Simulation summary

zinc blende AlN with Be on 4.17% of the cation sites and Ge on 4.17% of the cation sites, stress-free, one quasi-random Al44Be2Ge2N48 cell by r2SCAN+rVV10 (remark: the same calculation in HSE06 missed its lab check) => calculated E_gap (counting any defect levels) 3.31 eV
amorphous mixed oxide of indium, gallium and zinc in the atomic proportions 1:2:1, O atom (bonded to 2 Ga and 1 Zn; 3.90 Å from the defect) at an O vacancy (charge 0; the missing O was bonded to 2 In, 1 Ga and 1 Zn; nearest metals Zn at 1.7 Å, In at 2.1 Å, In at 2.1 Å, Ga at 2.5 Å and In at 3.3 Å) by DFT (r2SCAN) (remark: not checked against measurements; a learned potential made the glass; with the core hole its sign may differ) => O 1s binding energy shift without final-state effects, relative to the O average in the defect-free film -0.34 eV, initial-state chemical shift of the O 1s XPS binding energy from the same atom's defect-free value -0.18 eV
Al(CH3)3 adsorbed on Al-terminated Al3Ti(110) precovered with 8.6 CH3 per nm², 1.4 nm² cell by RPBE//rev-vdW-DF2 (remark: the same calculation in rev-vdW-DF2 missed its lab check on clean surfaces; the surface itself rearranges; the layer rearranges into a lower form than its reference; an adsorbed state may be short-lived; it may split as it lands; the layer has a lower arrangement that the search missed; the layer is metastable) => E_ads (negative if bound) 0.14 eV
amorphous InGaZnO4 quenched at 3 K/ps, O atom (bonded to 2 In, 1 Ga and 1 Zn; to 1 In, 1 Ga and 1 Zn without the defect; 2.65 Å from the defect) at an O vacancy with one H 3.7 Å away (charge -1; as H on metal; the missing O was bonded to 1 In, 1 Ga and 2 Zn; the metals nearest to the vacant site are Ga at 1.2 Å, Ga at 1.7 Å, Ga at 2.8 Å, Zn at 3.0 Å and In at 3.3 Å) by HSE06 on r2SCAN geometries (remark: such values missed their lab check; a learned potential made the glass; it may ionize in a larger cell; metals trap two of the electrons, and in HSE06 such forms are almost never as stable as charge +1) => ¹⁷O QCC (C_Q) -3.08 MHz
the reactant complex of the gas-phase abstraction Hf(CH3O)4 + O → Hf(CH3O)3(HCHO) + OH, triplet by PW6B95-D3(BJ)//ωB97X-D3(BJ) (remark: not checked against measurements) => H − H(separated reactants) at 298 K -50.1 kJ/mol
ZrN in Fm-3m, O trapped at a vacancy of N, O next to 6 Zr by DFT (r2SCAN) (remark: not checked against measurements) => binding energy E_b between the vacancy and the O interstitial (zero-point vibrations omitted, positive if binding is favourable) 4.01 eV, interstitial O–vacancy binding energy including zero-point energy (positive = attractive) 4.06 eV
SiHCl2 adsorbed on Ni/Si-terminated NiSi(111) precovered with 1.3 iPr-amd per nm², 1.54 nm² cell, iPr-amd: N,N'-diisopropylacetamidinate by RPBE//rev-vdW-DF2 (remark: the same calculation in rev-vdW-DF2 missed its lab check on clean surfaces; the clean surface's cell may differ in width) => weakening of adsorption relative to the clean surface (positive if weaker) 0.65 eV
aluminum nitride (AlN), P_Al, total spin moment of 1 μB in the -3 charge state and 0 μB in the -4 charge state by DD-r2SCAN (remark: one charge is never the lowest (negative U); an unsure charge correction; such values missed their lab check) => structural relaxation energy of the q = -3 state from the atomic positions of the q = -4 state 0.88 eV, electron–phonon coupling strength (Huang–Rhys factor) in charge state -3, from the geometry of charge state -4 15, effective phonon energy ħΩ in charge state -3, along the -3/-4 configuration coordinate 52 meV, structural relaxation energy of the q = -4 state from the atomic positions of the q = -3 state 0.94 eV, electron–phonon coupling strength (Huang–Rhys factor) in charge state -4, from the geometry of charge state -3 16, effective phonon energy ħΩ in charge state -4, along the -3/-4 configuration coordinate 53 meV
Zr in P63/mmc, Be migration by the interstitial mechanism by optB86b-vdW on r2SCAN geometries (remark: the same calculation in r2SCAN missed its lab check) => E_saddle,max − E_sub 1.30 eV
N2O adsorbed on Mo(110) precovered with 1.1 PhMe per nm², supercell area of 1.75 nm² by rev-vdW-DF2 (remark: an adsorbed state may be short-lived; it may split as it lands) => net Bader charge of the adsorbate -1.48 e, adsorption-induced work function change 0.18 eV, highest harmonic vibrational frequency of the adsorbate 1297 cm-1
gallium nitride (GaN), Ir_Ga, charge +1, spin 1/2, about Cs symmetry, nucleus: Ga with 4 N at 1.93 to 1.99 Å, 3.13 Å from the atom with the most spin, mean of 2 alike by hybrid DFT (HSE06) (remark: the isotropic part lacks core polarization) => gallium-69 contact hyperfine constant -13.5 MHz, b(⁶⁹Ga) (axial hf term, A∥ = a + 2b) 0.91 MHz
ordered Ga0.875Al0.125As in F-43m, Cr_Al, ordered alloy, under the most favorable growth conditions for the defect, Δμ_Cr = -0.75 eV and Δμ_Al = -1.21 eV relative to the elemental phases by r2SCAN with HSE06 band edges (remark: not checked against measurements) => defect formation energy at the valence band maximum (q = +1) 1.10 eV, defect formation energy at the valence band maximum (q = 0) 1.43 eV, defect formation energy at the valence band maximum (q = -1) 2.31 eV, defect formation energy at the valence band maximum (q = -2) 3.84 eV, defect formation enthalpy with the Fermi energy at midgap 1.43 eV